First-principles data

We ran PBEsol on a (001)-oriented monoclinic CuCo surface in P2/m, No. 10 (6.1 Å slab) and found that its surface formation energy is 2.1 J/m^2.